Computed values

When ZrTiVSe6 (Cm) is calculated with HSE03, the total magnetic moment per atom is 0.17 μ_B/atom.

We ran GGA-PBEsol on the (110) surface plane of Ir4Co (I4/m) (12.6 Å film) and found that its total magnetic moment per atom is 0.31 μ_B/atom.

We ran r²SCAN on the (001) surface plane of Na2IrO4 (C2/m) (15.7 Å film) and found that its total magnetic moment per atom is 0.14 μ_B/atom.

We ran PBEsol+SOC on MgNd2Ni2 (P4/mbm) and found that its total magnetic moment per atom is 1.37 μ_B/atom.